| crystal | symmetry | case | theory | result |
|---|---|---|---|---|
| Au8Pd2Y | C2/m, monoclinic | (100) facet, film 14.4 angstroms in thickness | WC | electronic DOS in a window of about ±0.2 eV centered on the Fermi energy 0.367 states/eV per atom |
| Ca3Ga2Ru2Sr | Cm, monoclinic | - | PET-OMAD-S (machine-learned potential) | K0 39 GPa |